First-principles data

At the the Bethe-Salpeter equation (on r²SCAN's bands, from G0W0's gap) level, As2S9 [R32] (gap: G0W0) shows a calculated photon energy of the first bright exciton (counted from G0W0's gap) of 3.10 eV.
At the the Bethe-Salpeter equation (on r²SCAN's bands, from G0W0's gap) level, β-trilithium vanadate (gap: G0W0) shows a calculated photon energy of the first bright exciton (counted from G0W0's gap) of 4.56 eV.
According to the Bethe-Salpeter equation (on r²SCAN's bands, from G0W0's gap), TiSO6H2 [P-1] (gap: G0W0) has a calculated photon energy of the first bright exciton (counted from G0W0's gap) of 4.51 eV.